When hexagonal BCl3 in P6_3/m, hexagonal (pressurized to 3 GPa) is calculated with r2SCAN+D3(BJ), the calculated Eg is 4.60 eV.